DFT results

According to r2SCAN meta-GGA, arsenopyrite FeAsS (at 1.5 GPa) has a longest Fe–X distance (X = first-shell neighbor) of 2.662 Å and a volume change of -0.947 %.
At the r2SCAN meta-GGA level, MnFeB<sub>2</sub> (Amm2, #38) (+3% biaxial strain in the (001) plane) shows a longest Fe–X distance (X = first-shell neighbor) of 2.230 Å and a strain perpendicular to the (001) plane of -1.225 %.